{"formula": "OsGaO4", "sg": "#109", "xc": "r²SCAN", "mean atomic volume [Å^3/atom]": 10.5}
{"formula": "CdMg14CuO16", "sg": "#47", "xc": "r2SCAN+U", "mean atomic volume [Å^3/atom]": 9.6}